First-principles data

compound & space group & functional & remark & energy relative to the I$\bar{4}$2m ordering [meV per atom] \\
\hline
HfZr2Pt4Bi4 & Aem2 & r2SCAN meta-GGA & - & 4.405 \\
orthorhombic Al$_{2}$CuAgSe$_{4}$ & Pmm2, No. 25 & B3LYP & doubtful: it includes the strain energy of another functional's geometry & -0.333 \\
CdHg3S4 & Pc & HSE06 hybrid DFT & - & -0.274 \\
monoclinic Al$_{4}$AsSb$_{3}$ & Pc, No. 7 & HSE06 hybrid DFT & - & 4.107 \\
orthorhombic Ga$_{2}$MgTe$_{4}$ & Ama2, No. 40 & BLYP+D3(BJ) & doubtful: it includes the strain energy of another functional's geometry & 15.71 \\
Cd3HgTe4 & Pmm2 & PET-OMat-S (machine-learned potential) & - & -0.411 \\
MgGa2SiAs4 & C2 & GGA-PBEsol & - & 22.15 \\
Ag2CdSnSe4 & Ama2 & DFT-LDA & doubtful: it includes the strain energy of another functional's geometry & 67.22 \\
Rb2ZnGeSe4 & P4/nbm & HSE06 hybrid DFT & - & 10.01 \\
MgIn2SnAs4 & C2 & PET-MAD-S 1.6 (machine-learned potential) & - & 3.472 \\
Hg4SSeTe2 & C2 & GGA-PBEsol & - & -10.17 \\
monoclinic AlCd$_{2}$AgS$_{4}$ & C2, No. 5 & GGA-PBEsol & - & 6.172 \\
orthorhombic In$_{2}$CuNaSe$_{4}$ & Ama2, No. 40 & r2SCAN meta-GGA & - & 49.94 \\
orthorhombic AlZn$_{2}$NaSe$_{4}$ & Ama2, No. 40 & r2SCANh & doubtful: it includes the strain energy of another functional's geometry & 59.85 \\
Rb2CsNbO4 & Ama2 & vdW-DF2 & doubtful: it includes the strain energy of another functional's geometry & 25.31 \\
orthorhombic InAuMg$_{2}$S$_{4}$ & Amm2, No. 38 & GGA-PBEsol & - & 47.47 \\